First-principles data

r²SCAN+rVV10 predicts that the reaction Nb-O + HF → Nb-F + H-O of one molecule with one Nb-O bond in Nb2O5 with an amorphous structure (product of attack at the Nb of one NbO6 unit, on a typical 1.9 Å bond whose leaving O was shared by 3 Nb at 106° and 131° to it) (remark: a learned potential made the glass; the attacked bond doesn't fully break) has a net charge on the attacked Nb by Bader partitioning of 2.88 e, a Bader effective charge of the departing O atom of -1.30 e, an atoms-in-molecules (AIM) net charge of the molecule's fluorine of -0.70 e and a net atomic charge of the transferred H from Bader analysis of 0.68 e.